Computed values

Q: What does ωB97M-V//r2SCAN+rVV10 give for the reaction O-H* + Ru(chd)(CO)3 → O-Ru(CO)3(chd·H)* (Ru(chd)(CO)3 = tricarbonyl(1,3-cyclohexadiene)ruthenium) at a full inhibitor layer of butylphosphonic acid (bound by BuPO3H2 + OH* → PC4H10O3* + H2O; 0.7 per nm²) on methylated amorphous SiO2 (a model of SiOCH), with 2.8 Si-CH3 and 1.4 OH per nm² (1.45 nm² cell) (remark: not checked against measurements; a higher saddle may lie on the way; an unconfirmed saddle; one patch of a glass that a learned potential made; the slab may have a lower form)?
A: The energy of the transition state with respect to the separated reactants is 2.60 eV, the activation energy from the adsorbed state is 3.35 eV and the change in transition-state energy on inhibition, inhibited minus uninhibited, most favourable site on each surface is 2.04 eV.

Task: estimate the rev-vdW-DF2//r2SCAN+rVV10 result for the reaction [C6H6N]* + HfCp2Cl2 → Cl* + [C6H6N]Hf(C5H5)2Cl (HfCp2Cl2 = dichlorobis(cyclopentadienyl)hafnium) at a full inhibitor layer of aniline (bound by aniline → C6H6N* + ½ H2; 5.4 per nm²) on clean Cu(111) (supercell area of 1.48 nm²) (remark: not checked against measurements; a higher saddle may lie on the way; a surface atom is drawn up, over an unknown barrier; an inhibitor lifts off the surface, over an unknown barrier; an unconfirmed saddle).
Answer: energy of the transition state with respect to the separated reactants 1.38 eV and activation energy from the adsorbed state 1.80 eV